DFT (r2SCAN) run on Ti4ON in I41md, (101) surface (remark: on the Ti3O side of (101), next to Ti) finished: dissociation barrier of adsorbed H2 (r2SCAN) = 0.07 eV, r2SCAN energy of H2 fragments coadsorbed on neighboring sites = -2.34 eV, r2SCAN transition-state energy for H2 dissociation = -0.25 eV
DFT (r2SCAN) run on monoclinic CdCu2GeSSe3 in Cm, No. 8, (010) face (remark: on (010), next to Cu) finished: dissociation barrier of adsorbed H2 (r2SCAN) = 0.70 eV, activation barrier Ea for dissociative adsorption of H2(g) calculated with the r2SCAN functional = 0.617 eV, r2SCAN transition-state energy for H2 dissociation = 0.62 eV
DFT (r2SCAN) run on chalcopyrite lithium aluminum ditelluride, (110) face (remark: on (110), next to Al and Te) finished: dissociation barrier of adsorbed H2 (r2SCAN) = 1.00 eV, activation barrier Ea for dissociative adsorption of H2(g) calculated with the r2SCAN functional = 0.894 eV, r2SCAN energy of H2 fragments coadsorbed on neighboring sites = 0.32 eV, r2SCAN transition-state energy for H2 dissociation = 0.89 eV
DFT (r2SCAN) run on Cr3MnAl2 in P4mm, (110) surface (remark: on (110), next to Cr) finished: dissociation barrier of adsorbed H2 (r2SCAN) = 0.07 eV, r2SCAN transition-state energy for H2 dissociation = -0.17 eV, r2SCAN energy of H2 fragments coadsorbed on neighboring sites = -0.76 eV
DFT (r2SCAN) run on rhombohedral AsInSeZn in R3m, No. 160, (11-20) face (remark: on (11−20), next to As and In) finished: dissociation barrier of adsorbed H2 (r2SCAN) = 1.00 eV, activation barrier Ea for dissociative adsorption of H2(g) calculated with the r2SCAN functional = 0.948 eV, r2SCAN energy of H2 fragments coadsorbed on neighboring sites = 0.02 eV, r2SCAN transition-state energy for H2 dissociation = 0.95 eV
DFT (r2SCAN) run on rhombohedral Mg3TeO6 (magnesium orthotellurate) in R-3, No. 148, (01-12) face (remark: on (01−12), nearest to Mg and O) finished: dissociation barrier of adsorbed H2 (r2SCAN) = 0.54 eV, activation barrier Ea for dissociative adsorption of H2(g) calculated with the r2SCAN functional = 0.296 eV, r2SCAN transition-state energy for H2 dissociation = 0.30 eV
DFT (r2SCAN) run on trigonal Mg3O2Sc9 in P-3m1, No. 164, (10-11) face (remark: on the Sc3O side of (10−11), nearest to Sc) finished: dissociation barrier of adsorbed H2 (r2SCAN) = 0.17 eV, r2SCAN energy of H2 fragments coadsorbed on neighboring sites = -1.73 eV, r2SCAN transition-state energy for H2 dissociation = -0.15 eV
DFT (r2SCAN) run on Pd2AuH2 in I4/mmm, (103) surface (remark: on (103), nearest to Pd) finished: dissociation barrier of adsorbed H2 (r2SCAN) = 0.42 eV, activation barrier Ea for dissociative adsorption of H2(g) calculated with the r2SCAN functional = 0.278 eV, r2SCAN transition-state energy for H2 dissociation = 0.28 eV
DFT (r2SCAN) run on GdInO3 in P63cm, (11-20) surface (remark: on (11−20), nearest to In and O) finished: dissociation barrier of adsorbed H2 (r2SCAN) = 0.65 eV, activation barrier Ea for dissociative adsorption of H2(g) calculated with the r2SCAN functional = 0.514 eV, r2SCAN transition-state energy for H2 dissociation = 0.51 eV
DFT (r2SCAN) run on cubic TiS2 in Fd-3m, (100) surface (remark: on (100), nearest to S and Ti) finished: dissociation barrier of adsorbed H2 (r2SCAN) = 0.94 eV, activation barrier Ea for dissociative adsorption of H2(g) calculated with the r2SCAN functional = 0.83 eV, r2SCAN energy of H2 fragments coadsorbed on neighboring sites = 0.72 eV, r2SCAN transition-state energy for H2 dissociation = 0.83 eV
DFT (r2SCAN) run on orthorhombic CSeTi3 in Cmcm, No. 63, (010) face (remark: on the first side of (010), next to Ti) finished: dissociation barrier of adsorbed H2 (r2SCAN) = 0.09 eV, r2SCAN energy of H2 fragments coadsorbed on neighboring sites = -1.70 eV, r2SCAN transition-state energy for H2 dissociation = -0.35 eV
DFT (r2SCAN) run on Y5Mo2O12 in C2/m, (11-2) surface (remark: on (11−2), next to O and Y) finished: dissociation barrier of adsorbed H2 (r2SCAN) = 0.57 eV, activation barrier Ea for dissociative adsorption of H2(g) calculated with the r2SCAN functional = 0.43 eV, r2SCAN energy of H2 fragments coadsorbed on neighboring sites = 0.31 eV, r2SCAN transition-state energy for H2 dissociation = 0.43 eV
DFT (r2SCAN) run on tetragonal Cu2O8Sr5 in I4/mmm, No. 139, (101) face (remark: on (101), nearest to Cu and O) finished: dissociation barrier of adsorbed H2 (r2SCAN) = 0.80 eV, activation barrier Ea for dissociative adsorption of H2(g) calculated with the r2SCAN functional = 0.694 eV, r2SCAN transition-state energy for H2 dissociation = 0.69 eV
DFT (r2SCAN) run on YPS in Pnma, (001) surface (remark: on (001), next to S and Y) finished: dissociation barrier of adsorbed H2 (r2SCAN) = 2.04 eV, activation barrier Ea for dissociative adsorption of H2(g) calculated with the r2SCAN functional = 1.962 eV, r2SCAN energy of H2 fragments coadsorbed on neighboring sites = 1.94 eV, r2SCAN transition-state energy for H2 dissociation = 1.96 eV
DFT (r2SCAN) run on orthorhombic Ga3IrSr in Cmcm, No. 63, (110) face (remark: on (110), next to Ga and Sr) finished: dissociation barrier of adsorbed H2 (r2SCAN) = 0.72 eV, activation barrier Ea for dissociative adsorption of H2(g) calculated with the r2SCAN functional = 0.626 eV, r2SCAN energy of H2 fragments coadsorbed on neighboring sites = -0.11 eV, r2SCAN transition-state energy for H2 dissociation = 0.63 eV
DFT (r2SCAN) run on CaRuO3 in Pnma, (010) surface (remark: on the CaO side of (010), nearest to Ca and O) finished: dissociation barrier of adsorbed H2 (r2SCAN) = 0.14 eV, activation barrier Ea for dissociative adsorption of H2(g) calculated with the r2SCAN functional = 0.021 eV, r2SCAN transition-state energy for H2 dissociation = 0.02 eV
DFT (r2SCAN) run on monoclinic AsCoZr2 in P2_1/m, No. 11, (10-1) face (remark: on (10−1), nearest to Zr) finished: dissociation barrier of adsorbed H2 (r2SCAN) = 0.06 eV, r2SCAN transition-state energy for H2 dissociation = -0.21 eV
DFT (r2SCAN) run on Sc5ZrN6 in C2/m, (10-1) surface (remark: on (10−1), next to N and Sc) finished: dissociation barrier of adsorbed H2 (r2SCAN) = 0.59 eV, activation barrier Ea for dissociative adsorption of H2(g) calculated with the r2SCAN functional = 0.489 eV, r2SCAN energy of H2 fragments coadsorbed on neighboring sites = 0.34 eV, r2SCAN transition-state energy for H2 dissociation = 0.49 eV
DFT (r2SCAN) run on low-temperature Al11Mn4, (001) face (remark: on (001), next to Mn) finished: dissociation barrier of adsorbed H2 (r2SCAN) = 0.07 eV, r2SCAN transition-state energy for H2 dissociation = -0.22 eV
DFT (r2SCAN) run on trigonal N4O2Zr9 in P-3c1, No. 165, (11-23) face (remark: on (11−23), next to Zr) finished: dissociation barrier of adsorbed H2 (r2SCAN) = 0.03 eV, r2SCAN energy of H2 fragments coadsorbed on neighboring sites = -2.26 eV, r2SCAN transition-state energy for H2 dissociation = -0.39 eV
DFT (r2SCAN) run on cubic Al3O5Y12 in Ia-3d, No. 230, (110) face (remark: on (110), next to Y) finished: dissociation barrier of adsorbed H2 (r2SCAN) = 0.09 eV, r2SCAN energy of H2 fragments coadsorbed on neighboring sites = -2.35 eV, r2SCAN transition-state energy for H2 dissociation = -0.11 eV
DFT (r2SCAN) run on Heusler Co2FeSi, (110) face (remark: on (110), next to Fe) finished: dissociation barrier of adsorbed H2 (r2SCAN) = 0.09 eV, r2SCAN transition-state energy for H2 dissociation = -0.06 eV
DFT (r2SCAN) run on tetragonal Ni2Si2Y in I4/mmm, No. 139, (103) face (remark: on (103), next to Ni) finished: dissociation barrier of adsorbed H2 (r2SCAN) = 0.36 eV, r2SCAN transition-state energy for H2 dissociation = -0.01 eV
DFT (r2SCAN) run on orthorhombic GaNTa3 in Cmcm, No. 63, (130) face (remark: on (130), next to Ta) finished: dissociation barrier of adsorbed H2 (r2SCAN) = 0.09 eV, r2SCAN transition-state energy for H2 dissociation = -0.34 eV